According to PBEsol, monoclinic Pt12PdAu2 [#12] has an energy of mixing from Pt4Pd and Pt4Au in the R-3m structure of -3.951 meV/atom.